Calculated properties

At the LDA (VWN) level, cubic SrAu₄Sb (F4̄3m, #216) shows a D(E) averaged from about 0.2 eV below to about 0.2 eV above EF of 0.341 states/eV per atom.
At the r2SCAN+rVV10 level, monoclinic Co₂NiAl₃ (C2/m, #12) (ε_biax = -3% in the (001) plane) shows a D(E) averaged from about 0.2 eV below to about 0.2 eV above EF of 0.381 states/eV per atom, an energy difference ΔE with respect to the unstrained lattice of 19.84 meV atom⁻¹ and a half-trace of the in-plane stress tensor (compression negative) of -9.344 GPa.
At the DFT-PBEsol level, hexagonal Mo₄Al₃ (P6/mmm, #191) (keeping the Nb₄Al₃ lattice) (remark: doubtful: the average over energy may be far from the value at the Fermi level itself, and can even change the other way) shows a D(E) averaged from about 0.2 eV below to about 0.2 eV above EF of 0.711 states/eV per atom.
According to optB86b-vdW, rhombohedral Nb₂WMo₄ (R3m, #160) has a D(E) averaged from about 0.2 eV below to about 0.2 eV above EF of 0.486 states/eV per atom.
According to vdW-DF2, cubic Co₂AlSi (Fm3̄m, #225) (ε_biax = +1.6% in the (110) plane) has a D(E) averaged from about 0.2 eV below to about 0.2 eV above EF of 0.345 states/eV per atom, an average Fermi velocity of 5.364 10⁵ m/s, a spin polarization around the Fermi energy of 48.16 %, a largest atomic spin magnetic moment of 0.629 μ_B, an energy difference ΔE with respect to the unstrained lattice of 5.262 meV atom⁻¹ and a half-trace of the in-plane stress tensor (compression negative) of 4.350 GPa.
At the LDA+SOC level, rhombohedral TaSe₂ (R3̄m, #166) (+3% (0001) biaxial strain, out-of-plane dimension fixed) shows a D(E) averaged from about 0.2 eV below to about 0.2 eV above EF of 0.669 states/eV per atom and an average Fermi velocity of 4.098 10⁵ m/s.
At the DFT (r2SCAN) level, TiAuZn (P-3m1) (on the lattice of TiRhZn) shows a D(E) averaged from about 0.2 eV below to about 0.2 eV above EF of 0.500 states/eV per atom, an intraband plasma frequency ωp (isotropic average) of 4.282 eV, an in-plane Drude plasma frequency of 3.226 eV, an intraband plasma frequency ωp (E ∥ c) of 5.848 eV, a direction-averaged resistivity scaling figure of merit (ρ0λ) of 13.29 10⁻¹⁶ Ω m² and a basal-plane resistivity scaling figure of merit (ρ0λ) of 21.54 10⁻¹⁶ Ω m².
According to DFT-PBEsol, rhombohedral Co₂NiGe₂ (R3m, #160) has a D(E) averaged from about 0.2 eV below to about 0.2 eV above EF of 0.500 states/eV per atom, a polycrystalline shear modulus in the Voigt-Reuss-Hill approximation of 57.46 GPa, a polycrystalline Young's modulus (Hill) of 156.3 GPa, an elastic stiffness coefficient c11 of 348.5 GPa, an elastic stiffness coefficient c12 of 169.7 GPa and an elastic stiffness coefficient c13 of 112.9 GPa.
At the DFT-PBEsol level, Hg4S3Se (I4/mmm) shows a D(E) averaged from about 0.2 eV below to about 0.2 eV above EF of 0.455 states/eV per atom.
According to DFT (LDA), Ti3MoIr2 (Cmmm) has a D(E) averaged from about 0.2 eV below to about 0.2 eV above EF of 0.440 states/eV per atom.
At the rSCAN level, tetragonal TaNbCuNi (P4mm, #99) shows a D(E) averaged from about 0.2 eV below to about 0.2 eV above EF of 0.574 states/eV per atom and an average Fermi velocity of 3.272 10⁵ m/s.
According to TPSS, tetragonal CaLa₂YRu (P4/mmm, #123) (keeping the SrLa₂YRu lattice) has a D(E) averaged from about 0.2 eV below to about 0.2 eV above EF of 1.058 states/eV per atom.
According to DFT (r2SCAN), tetragonal Zr₂InGa (P4/mmm, #123) has a D(E) averaged from about 0.2 eV below to about 0.2 eV above EF of 0.613 states/eV per atom and an average Fermi velocity of 4.497 10⁵ m/s.
According to DFT-PBEsol, tetragonal TiIrCu (I4mm, #107) (keeping the TiNiCu lattice) has a D(E) averaged from about 0.2 eV below to about 0.2 eV above EF of 0.300 states/eV per atom, an average Fermi velocity of 2.873 10⁵ m/s, an intraband plasma frequency ωp (isotropic average) of 2.508 eV, an in-plane Drude plasma frequency of 2.756 eV, an intraband plasma frequency ωp (E ∥ c) of 1.916 eV and a direction-averaged resistivity scaling figure of merit (ρ0λ) of 33.85 10⁻¹⁶ Ω m².
At the r2SCAN+rVV10 level, orthorhombic SrCaPd₂Zn (Imm2, #44) shows a D(E) averaged from about 0.2 eV below to about 0.2 eV above EF of 0.401 states/eV per atom.
According to DFT (LDA), SrCaAu2Zn2 (P-3m1) has a D(E) averaged from about 0.2 eV below to about 0.2 eV above EF of 0.572 states/eV per atom.
At the hybrid DFT (HSE06) level, rhombohedral YScSe₂ (R3̄m, #166) shows a D(E) averaged from about 0.2 eV below to about 0.2 eV above EF of 0.462 states/eV per atom and an average Fermi velocity of 7.279 10⁵ m/s.
At the DFT-PBEsol level, rhombohedral Sn₂AsI (R3̄m, #166) shows a D(E) averaged from about 0.2 eV below to about 0.2 eV above EF of 0.130 states/eV per atom, a polycrystalline shear modulus in the Voigt-Reuss-Hill approximation of 20.23 GPa, a polycrystalline Young's modulus (Hill) of 52.05 GPa, an elastic stiffness coefficient c11 of 68.13 GPa, an elastic stiffness coefficient c12 of 24.73 GPa and an elastic stiffness coefficient c13 of 30.52 GPa.
At the hybrid DFT (HSE06) level, trigonal PtAl (P3m1, #156) shows a D(E) averaged from about 0.2 eV below to about 0.2 eV above EF of 0.314 states/eV per atom.
According to HISS, tetragonal NbPt₄ (I4/m, #87) has a D(E) averaged from about 0.2 eV below to about 0.2 eV above EF of 0.668 states/eV per atom, a polycrystalline shear modulus in the Voigt-Reuss-Hill approximation of 93.96 GPa, a polycrystalline Young's modulus (Hill) of 253.8 GPa, an elastic stiffness coefficient c11 of 398.2 GPa, an elastic stiffness coefficient c12 of 212.0 GPa and an elastic stiffness coefficient c13 of 235.7 GPa.
At the hybrid DFT (HSE06) level, orthorhombic TaMoPt₂ (Cmmm, #65) shows a D(E) averaged from about 0.2 eV below to about 0.2 eV above EF of 0.533 states/eV per atom and an average Fermi velocity of 4.626 10⁵ m/s.
At the AM05 level, tetragonal CuAuAgIn (I4̄m2, #119) shows a D(E) averaged from about 0.2 eV below to about 0.2 eV above EF of 0.305 states/eV per atom and an average Fermi velocity of 11.14 10⁵ m/s.
At the DFT-PBEsol level, trigonal Ti₃TaGa₂C₂ (P3m1, #156) shows a D(E) averaged from about 0.2 eV below to about 0.2 eV above EF of 0.376 states/eV per atom, a polycrystalline shear modulus in the Voigt-Reuss-Hill approximation of 120.4 GPa, a polycrystalline Young's modulus (Hill) of 291.0 GPa, an elastic stiffness coefficient c11 of 334.9 GPa, an elastic stiffness coefficient c12 of 80.61 GPa and an elastic stiffness coefficient c13 of 95.34 GPa.
According to DFT (r2SCAN), orthorhombic YPtNi (Imma, #74) (remark: doubtful: the average over energy may be far from the value at the Fermi level itself, and can even change the other way) has a D(E) averaged from about 0.2 eV below to about 0.2 eV above EF of 0.503 states/eV per atom.